First-principles data

DFT (PBEsol) gives tetragonal BiIn2P [#122] a C44 of 30.09 GPa, a Poisson's ratio νH in the Hill approximation of 0.302, a longitudinal acoustic velocity (polycrystalline average) of 3.508 km s⁻¹, a transverse wave speed cT in a polycrystalline solid of 1.867 km s⁻¹ and a θD from elastic constants of 197.8 K.
DFT-LDA predicts that gamma-molybdenum monocarbide has a N(E) within ~0.4 eV of EF of 0.225 states/eV per atom.
PET-OMAD-S (machine-learned potential) predicts that hexagonal AgC2GaV4 [#187] has a polycrystalline shear modulus in the Voigt-Reuss-Hill approximation of 75.98 GPa, a Young's modulus (Voigt–Reuss–Hill average) of 197.6 GPa, a C11 of 283.8 GPa, a C12 of 109.3 GPa, a C13 of 108.0 GPa and a C33 of 267.2 GPa.
DFT (PBEsol) gives SrPdP [I41md] an E_f of -1.03 eV/atom.
PBEsol+DMFT predicts that Heusler HfRu2Sn [Fm-3m] has a calculated band gap of 0.00 eV.
r2SCAN meta-GGA predicts that trigonal MgMn3Se3Te [#156] (remark: not the ground state) has a crystallographic density Dx of 4.178 g/cm³, a mean nearest-neighbor separation of 2.585 Å, a unit-cell edge length a of 4.278 Å, a c of 13.88 Å and an average distance from the Mn site to its 4 nearest neighbors of 2.626 Å.
DFT (PBEsol) predicts that hexagonal AuBaPt4 [#187] has a volume of 19.3 Å³ per atom.
PET-MAD-S 1.6 (machine-learned potential) gives monoclinic Nb7Ta2 [#12] a polycrystalline shear modulus in the Voigt-Reuss-Hill approximation of 16.87 GPa, a Young's modulus (Voigt–Reuss–Hill average) of 48.16 GPa, a Poisson's ratio νH in the Hill approximation of 0.427, a longitudinal acoustic velocity (polycrystalline average) of 3.606 km s⁻¹, a transverse wave speed cT in a polycrystalline solid of 1.283 km s⁻¹ and a θD from elastic constants of 164.9 K.
B1WC gives rhombohedral AlAsPSc [#160] (biaxially strained by +0.5% in the (11-20) plane) a calculated min. direct gap of 2.294 eV.
DFT-LDA gives rhombohedral Al6As3GaN4 [#160] an E_f of -0.63 eV/atom.
DFT (PBEsol) gives monoclinic BaSe6SrY2 [#8] (remark: doubtful) an electron band mass of 0.77 mₑ.
DFT (PBEsol) gives cubic indium nitride (biaxially strained by -4.5% in the (110) plane) a lowest zone-center optical phonon frequency (negative if imaginary) of 473.2 1/cm.